According to HSE06, of the electrons alone, at long wavelengths, BeCN₂ (Cmc2₁) has a n_max − n_min of 0.676 and an optical index n of 2.189.